cyclo[C(CH<sub>2</sub>CH<sub>3</sub>)(O)CHCCHCH]* + O* → cyclo[C(CH<sub>2</sub>CH<sub>3</sub>)(O)CHCCCH]* + OH* on Ir(100) | rev-vdW-DF2 (remark: this method missed its lab check) | energy barrier measured from the isolated adsorbed reactants 1.17 eV
reaction MoCp(CO)2(NO)* + O* → MoCp(CO)(NO)* + CO2* on Mo(110) precovered with 11.4 O per nm², surface cell area 1.75 nm² | r2SCAN+rVV10//rev-vdW-DF2 (remark: the same calculation in rev-vdW-DF2 missed its lab check on clean surfaces' barriers; the layer rearranges into a higher form than its reference, and a lower one may exist; the layer rearranges into a lower form than its reference; the layer has a lower arrangement that the search missed) | energy barrier measured from the isolated adsorbed reactants 2.29 eV
the reaction Rh(acac)3* + O* → Rh(CH3C(O)CHC(CH2)O)(acac)2* + OH* on Rh(100), acac: acetylacetonate | RPBE//rev-vdW-DF2 | energy barrier measured from the isolated adsorbed reactants 0.75 eV
reaction Ru(cymene)(chd)* + O* → Ru(cyclo[C(C(CH3)2)CHCHC(CH3)CHCH])(chd)* + OH* on Ru(0001) precovered with 5.0 O per nm², 1.59 nm² cell, chd: 1,3-cyclohexadiene, cymene: p-cymene | optB88-vdW//rev-vdW-DF2 (remark: the same calculation in rev-vdW-DF2 missed its lab check on clean surfaces' barriers) | energy barrier measured from the isolated adsorbed reactants 1.88 eV
NbBr<sub>5</sub>* + Si* → NbBr<sub>4</sub>* + SiBr* on Si-terminated NbSi<sub>2</sub>(10-12) with a Si precoverage of 13.7 per nm², surface cell area 1.53 nm² | RPBE//rev-vdW-DF2 (remark: the surface itself rearranges; the layer has a lower arrangement that the search missed) | energy barrier measured from the isolated adsorbed reactants 0.51 eV
step TaBr<sub>5</sub>* + H* → TaBr<sub>4</sub>* + HBr* on Al-terminated Al<sub>3</sub>Ta(110) at a pre-existing H coverage of 17.2 per nm², surface cell area 1.4 nm² | optB88-vdW//rev-vdW-DF2 (remark: the same calculation in rev-vdW-DF2 missed its lab check on clean surfaces' barriers; the surface itself rearranges; the layer rearranges into a higher form than its reference, and a lower one may exist; it may split as it lands; the barrier may be too high, as the path starts above the reactants' lowest state; close to its periodic image, so may depend on the cell's size; the search may have missed a lower arrangement of the layer; may include a further rebuilding of the surface; the path's real top is probably higher; only an estimate, as no saddle converged) | energy barrier measured from the isolated adsorbed reactants 3.66 eV
step ZrI<sub>4</sub>* + AlI<sub>3</sub>* → AlI<sub>4</sub>* + ZrI<sub>3</sub>* on ZrAl<sub>3</sub>(110) (D0_23 structure, Al-terminated) | RPBE//rev-vdW-DF2 (remark: the path's real top is probably higher; only an estimate, as no saddle converged; further bonds break past the saddle) | energy barrier measured from the isolated adsorbed reactants 1.03 eV
Al(N(CH3)2)2* + RuF5* → Al(N(CH3)2)2F* + RuF4* on the Al/Ru-terminated RuAl(110) surface | r2SCAN+rVV10//rev-vdW-DF2 (remark: the same calculation in rev-vdW-DF2 missed its lab check; a lower path, on which other bonds change too, may exist; the slab's lower magnetic state isn't used) | energy barrier measured from the isolated adsorbed reactants 0.59 eV
reaction Ti(N(CH3)2)2Cl2* + H* → Ti(N(CH3)2)Cl2* + HN(CH3)2* on Si-terminated C54-TiSi2(111) precovered with 13.9 H per nm², surface cell area 1.36 nm² | rev-vdW-DF2 (remark: this method missed its lab check on clean surfaces' barriers; the surface itself rearranges; the layer rearranges into a higher form than its reference, and a lower one may exist; may include a further rebuilding of the surface; the barrier may be too low, as DFT didn't follow the whole path; DFT didn't follow the whole path) | energy barrier measured from the isolated adsorbed reactants 1.47 eV
the reaction HfCpCl3* + H* → HfCl3* + CpH* on Si-terminated HfSi(210) (axes b < c < a) | RPBE//rev-vdW-DF2 (remark: only an estimate, as no saddle converged) | energy barrier measured from the isolated adsorbed reactants 2.50 eV
reaction Al(CH3CH(CH2)CH3)3Cl* + Ni(tmeda)Cl* → Ni(CH3CH(CH2)CH3)(tmeda)Cl* + Al(CH3CH(CH2)CH3)2Cl* on Al-terminated NiAl(100), tmeda: tetramethylethylenediamine | optB88-vdW//rev-vdW-DF2 (remark: the same calculation in rev-vdW-DF2 missed its lab check; close to its periodic image, so may depend on the cell's size; only an estimate, as no saddle converged) | energy barrier measured from the isolated adsorbed reactants 2.71 eV
the reaction Cu(iPr-amd)* + H* → Cu* + HiPr-amd* on Al/Cu-terminated η2-CuAl(001) (axes b < c < a), HiPr-amd: N,N'-diisopropylacetamidine, iPr-amd: N,N'-diisopropylacetamidinate | rev-vdW-DF2 (remark: this method missed its lab check) | energy barrier measured from the isolated adsorbed reactants 1.36 eV
dmap* + H<sub>2</sub>O<sub>2</sub>* → Hdmap* + OOH* on Cu(111), Hdmap: 1-dimethylamino-2-propanol, dmap: 1-dimethylamino-2-propoxide | r2SCAN+rVV10//rev-vdW-DF2 (remark: the same calculation in rev-vdW-DF2 missed its lab check; the top lies below the separated reactants or products) | energy barrier measured from the isolated adsorbed reactants 0.22 eV
surface reaction WF<sub>6</sub>* + Al* ⟶ WF<sub>5</sub>* + AlF* on the W(110) slab | optB88-vdW//rev-vdW-DF2 (remark: the same calculation in rev-vdW-DF2 missed its lab check; an adsorbed state has a lower form, perhaps behind a barrier; the saddle is only one stage's, and another may be higher; DFT didn't follow the whole path) | energy barrier measured from the isolated adsorbed reactants 0.24 eV
reaction between surface-bound MoBr<sub>2</sub> and one hydrogen adatom that leaves MoBr and HBr adsorbed on the Si-terminated (10-11) face of hexagonal MoSi<sub>2</sub> | rev-vdW-DF2 (remark: this method missed its lab check) | energy barrier measured from the isolated adsorbed reactants 1.29 eV
reaction IrF6* + Al* → IrF5* + AlF* on Al/Ir-terminated IrAl(110) precovered with 3.9 Al per nm², surface cell area 1.02 nm² | RPBE//rev-vdW-DF2 (remark: an adsorbed state may be short-lived; it may split as it lands; the saddle is mainly another motion than the bond's breaking; further bonds break past the saddle) | energy barrier measured from the isolated adsorbed reactants 0.36 eV
step MoOCl<sub>4</sub>* + H* → MoOCl<sub>3</sub>* + HCl* on Si-terminated Mo<sub>3</sub>Si(110) at a pre-existing H coverage of 14.8 per nm², surface cell area 1.35 nm² | RPBE//rev-vdW-DF2 (remark: the layer rearranges into a higher form than its reference, and a lower one may exist; it may split as it lands; the barrier may be too high, as the path starts above the reactants' lowest state; the barrier may be too low, as DFT didn't follow the whole path) | energy barrier measured from the isolated adsorbed reactants 1.69 eV
elementary step H<sub>2</sub>* + O* → OH* + H* on Mo<sub>5</sub>Si<sub>3</sub>(110) with Si termination | r2SCAN+rVV10//rev-vdW-DF2 (remark: the same calculation in rev-vdW-DF2 missed its lab check; DFT didn't follow the whole path) | energy barrier measured from the isolated adsorbed reactants 0.84 eV
reaction Si3H8* + F* → SiH3SiH2SiH2* + HF* on Si-terminated MnP-type RhSi(011) (axes b < a < c) precovered with 10.1 F per nm², surface cell area 1.58 nm² | r2SCAN+rVV10//rev-vdW-DF2 (remark: the same calculation in rev-vdW-DF2 missed its lab check on clean surfaces' barriers; the surface itself rearranges; the layer rearranges into a lower form than its reference; the layer has a lower arrangement that the search missed; may include a further rebuilding of the surface; only an estimate, as no saddle converged) | energy barrier measured from the isolated adsorbed reactants 2.63 eV
surface reaction CH<sub>3</sub>N(C)CH<sub>2</sub>CH(CH<sub>3</sub>)O* + O* ⟶ CH<sub>3</sub>N(C)CH<sub>2</sub>C(CH<sub>3</sub>)O* + OH* on the Ni(111) slab | optB88-vdW//rev-vdW-DF2 (remark: the same calculation in rev-vdW-DF2 missed its lab check) | energy barrier measured from the isolated adsorbed reactants 1.67 eV
reaction Mo(Cp)* + H* → Mo* + CpH* on Mo/N-terminated β-Mo2N(001) | RPBE//rev-vdW-DF2 (remark: a lower minimum lies just before the saddle; only an estimate, as no saddle converged) | energy barrier measured from the isolated adsorbed reactants 2.22 eV
ZrCl<sub>4</sub>* + SiCl<sub>3</sub>* → ZrCl<sub>3</sub>* + SiCl<sub>4</sub>* on the Si-terminated ZrSi<sub>2</sub>(021) surface, Miller indices referred to axes c < a < b | optB88-vdW//rev-vdW-DF2 (remark: the same calculation in rev-vdW-DF2 missed its lab check; close to its periodic image, so may depend on the cell's size; a lower path, on which other bonds change too, may exist; further bonds break past the saddle) | energy barrier measured from the isolated adsorbed reactants 1.51 eV
the reaction Ti(CH3)(NH2)Cp2* + H* → Ti(NH2)Cp2* + CH4* on N/Ti-terminated TiN(100) | rev-vdW-DF2 (remark: this method missed its lab check) | energy barrier measured from the isolated adsorbed reactants 0.88 eV
surface reaction CH<sub>2</sub>CCH<sub>2</sub>* + O* ⟶ CH<sub>2</sub>CCH* + OH* on the Pt(111) slab | RPBE//rev-vdW-DF2 | energy barrier measured from the isolated adsorbed reactants 1.29 eV